Task: estimate the r2SCAN+U result for Ba3CoO5 (I4/mcm).
Answer: net magnetic moment μ 0.00 μ_B/atom

Task: estimate the r2SCAN+U result for Sr$_{5}$Ti$_{5}$O$_{13}$ (P$\bar{1}$, no. 2).
Answer: net magnetic moment μ 0.00 μ_B/atom

Q: What does r2SCAN+rVV10 give for 2H-LaBr$_{2}$?
A: The net magnetic moment μ is 0.00 μ_B/atom.

Q: What does r2SCAN meta-GGA give for Ca$_{3}$V$_{2}$O$_{3}$S$_{4}$ (P6$_{3}$, no. 173)?
A: The net magnetic moment μ is 0.17 μ_B/atom.